{"compound": "Be5ZnO6", "space_group": "Cm", "system": "(001) in-plane biaxial strain of +2%", "method": "PBE", "maximum first-shell bond length around beryllium [angstrom]": 1.774, "lattice strain perpendicular to the (001) planes [%]": -1.025}
{"compound": "ordered Be5Zn0.5Cd0.5O6", "space_group": "P1", "method": "PBE", "maximum first-shell bond length around beryllium [angstrom]": 1.827}